| formula | theory | remark | mean Born charge (La) [e] | mean Born charge (N) [e] | mean Born charge (O) [e] | mean Born charge (Si) [e] |
|---|---|---|---|---|---|---|
| non-crystalline Si0.81La0.19O1.48N0.28 | r2SCAN+rVV10 | a learned potential made the glass | 3.85 | -2.18 | -1.85 | 3.24 |